crystal  case  theory  remark  a-axis optical mass m*_opt (undoped host, rigid bands, same electron concentration) [m_e]  optical effective mass along b of the undoped host in the rigid-band approximation at the same electron concentration [m_e]  rigid-band electron optical mass normal to the (001) plane of the dopant-free host at the same carrier concentration [m_e]
β-Ga2O3:H (C2/m, [H] = 9.5×10²⁰ cm⁻³, on 1.67% of O sites)  periodically repeated neutral dopants, site with 3 Ga neighbors (1 tetrahedrally coordinated), r2SCAN lattice constants of the pristine host, site symmetry m, no SOC  TASK on r2SCAN geometries  the same calculation in HSE06 missed its lab check; another form is close in energy, and other methods may prefer it  0.456  0.433  0.427
β-Ga2O3 (C2/m) with Hf on 4.17% of the Ga sites (1.6×10²¹ cm⁻³)  periodic array of neutral dopants, site beside 6 O, at the undoped r2SCAN lattice, site symmetry m, no spin-orbit coupling  HSE06 on r2SCAN geometries  this method missed its lab check  0.482  0.460  0.457
β-phase Ga2O3 (C2/m) at a doping level of 3.2×10²¹ cm⁻³ (Ge substituting for 8.33% of the Ga atoms)  neutral dopant in a periodic supercell, site coordinated by 4 O, undoped r2SCAN lattice parameters, Cs site symmetry, without SOC  LAK on r2SCAN geometries  the same calculation in HSE06 missed its lab check; another form is close in energy, and other methods may prefer it  0.614  0.578  0.570
β-phase Ga2O3 (C2/m) at a doping level of 1.6×10²¹ cm⁻³ (F substituting for 2.78% of the O atoms)  periodically repeated neutral dopants, site with 3 Ga neighbors (1 tetrahedrally coordinated), r2SCAN lattice constants of the pristine host, site symmetry m, no SOC  TASK on r2SCAN geometries  the same calculation in HSE06 missed its lab check; another form is close in energy, and other methods may prefer it  0.517  0.482  0.480
β-Ga2O3:Ta (C2/m, [Ta] = 9.5×10²⁰ cm⁻³, on 2.5% of Ga sites)  charge-neutral periodic doping, site bonded to 6 oxygen atoms, cell fixed to the undoped r2SCAN lattice, no spin-orbit interaction  r2SCAN  the same calculation in HSE06 missed its lab check  0.436  0.424  0.417
β-Ga2O3:Cl (C2/m, [Cl] = 9.5×10²⁰ cm⁻³, on 1.67% of O sites)  periodic array of neutral dopants, site beside 3 Ga (1 of them tetrahedral), at the undoped r2SCAN lattice, no spin-orbit coupling  r2SCAN  the same calculation in HSE06 missed its lab check  0.436  0.424  0.417
β-Ga2O3:Ge (C2/m, [Ge] = 6.3×10²⁰ cm⁻³, on 1.67% of Ga sites)  neutral dopant in a periodic supercell, site coordinated by 4 O, undoped r2SCAN lattice parameters, Cs site symmetry, without SOC  r2SCAN  the same calculation in HSE06 missed its lab check; another form is close in energy, and other methods may prefer it  0.398  0.391  0.382
β-phase Ga2O3 (C2/m) at a doping level of 1.6×10²¹ cm⁻³ (I substituting for 2.78% of the O atoms)  periodic array of neutral dopants, site beside 3 Ga (1 of them tetrahedral), at the undoped r2SCAN lattice, no spin-orbit coupling  HSE06 on r2SCAN geometries  this method missed its lab check; forms that distort the whole host were lower  0.482  0.460  0.457
β-phase Ga2O3 (C2/m) at a doping level of 3.2×10²¹ cm⁻³ (Si substituting for 8.33% of the Ga atoms)  charge-neutral periodic doping, site bonded to 4 oxygen atoms, cell fixed to the undoped r2SCAN lattice, no spin-orbit interaction  LAK on r2SCAN geometries  the same calculation in HSE06 missed its lab check  0.614  0.578  0.570
β-Ga2O3 (C2/m) with Hf on 8.33% of the Ga sites (3.2×10²¹ cm⁻³)  periodic array of neutral dopants, site beside 6 O, at the undoped r2SCAN lattice, no spin-orbit coupling  LAK on r2SCAN geometries  the same calculation in HSE06 missed its lab check  0.614  0.578  0.570
β-phase Ga2O3 (C2/m) at a doping level of 1.6×10²¹ cm⁻³ (Zr substituting for 4.17% of the Ga atoms)  neutral dopant in a periodic supercell, site coordinated by 6 O, undoped r2SCAN lattice parameters, Cs site symmetry, without SOC  r2SCAN  the same calculation in HSE06 missed its lab check  0.501  0.479  0.475
β-phase Ga2O3 (C2/m) at a doping level of 1.6×10²¹ cm⁻³ (Sn substituting for 4.17% of the Ga atoms)  neutral dopant in a periodic supercell, site coordinated by 6 O, undoped r2SCAN lattice parameters, Cs site symmetry, without SOC  TASK on r2SCAN geometries  the same calculation in HSE06 missed its lab check  0.517  0.482  0.480
β-Ga2O3:Nb (C2/m, [Nb] = 9.5×10²⁰ cm⁻³, on 2.5% of Ga sites)  neutral dopant in a periodic supercell, site coordinated by 6 O, undoped r2SCAN lattice parameters, Cs site symmetry, without SOC  r2SCAN  the same calculation in HSE06 missed its lab check; dopant states pin the Fermi level, so the carrier count is an estimate  0.382  0.376  0.367
β-phase Ga2O3 (C2/m) at a doping level of 1.6×10²¹ cm⁻³ (H substituting for 2.78% of the O atoms)  periodically repeated neutral dopants, site with 3 Ga neighbors (1 tetrahedrally coordinated), r2SCAN lattice constants of the pristine host, site symmetry m, no SOC  TASK on r2SCAN geometries  the same calculation in HSE06 missed its lab check; another form is close in energy, and other methods may prefer it  0.517  0.482  0.480
β-Ga2O3:Si (C2/m, [Si] = 6.3×10²⁰ cm⁻³, on 1.67% of Ga sites)  charge-neutral periodic doping, site bonded to 4 oxygen atoms, cell fixed to the undoped r2SCAN lattice, no spin-orbit interaction  r2SCAN  the same calculation in HSE06 missed its lab check  0.398  0.391  0.382
β-Ga2O3 (C2/m) with Hf on 2.5% of the Ga sites (9.5×10²⁰ cm⁻³)  periodic array of neutral dopants, site beside 6 O, at the undoped r2SCAN lattice, no spin-orbit coupling  LAK on r2SCAN geometries  the same calculation in HSE06 missed its lab check  0.436  0.425  0.419
β-Ga2O3:Ti (C2/m, [Ti] = 9.5×10²⁰ cm⁻³, on 2.5% of Ga sites)  charge-neutral periodic doping, site bonded to 6 oxygen atoms, cell fixed to the undoped r2SCAN lattice, no spin-orbit interaction  LAK on r2SCAN geometries  the same calculation in HSE06 missed its lab check; dopant states pin the Fermi level, so the carrier count is an estimate  0.289  0.292  0.280
β-Ga2O3:Si (C2/m, [Si] = 9.5×10²⁰ cm⁻³, on 2.5% of Ga sites)  charge-neutral periodic doping, site bonded to 4 oxygen atoms, cell fixed to the undoped r2SCAN lattice, no spin-orbit interaction  TASK on r2SCAN geometries  the same calculation in HSE06 missed its lab check  0.456  0.433  0.427
β-Ga2O3 (C2/m) with Zr on 8.33% of the Ga sites (3.2×10²¹ cm⁻³)  periodic array of neutral dopants, site beside 6 O, at the undoped r2SCAN lattice, no spin-orbit coupling  r2SCAN  the same calculation in HSE06 missed its lab check  0.625  0.583  0.574
β-Ga2O3:H (C2/m, [H] = 6.3×10²⁰ cm⁻³, on 1.11% of O sites)  periodically repeated neutral dopants, site with 3 Ga neighbors (1 tetrahedrally coordinated), r2SCAN lattice constants of the pristine host, site symmetry m, no SOC  TASK on r2SCAN geometries  the same calculation in HSE06 missed its lab check; another form is close in energy, and other methods may prefer it  0.421  0.403  0.396
β-Ga2O3 (C2/m) with Nb on 4.17% of the Ga sites (1.6×10²¹ cm⁻³)  periodic array of neutral dopants, site beside 6 O, at the undoped r2SCAN lattice, site symmetry m, no spin-orbit coupling  TASK on r2SCAN geometries  the same calculation in HSE06 missed its lab check; dopant states pin the Fermi level, so the carrier count is an estimate  0.354  0.344  0.334
β-phase Ga2O3 (C2/m) at a doping level of 3.2×10²¹ cm⁻³ (Ce substituting for 8.33% of the Ga atoms)  charge-neutral periodic doping, site bonded to 6 oxygen atoms, cell fixed to the undoped r2SCAN lattice, no spin-orbit interaction  TASK on r2SCAN geometries  the same calculation in HSE06 missed its lab check; dopant states pin the Fermi level, so the carrier count is an estimate  0.369  0.357  0.348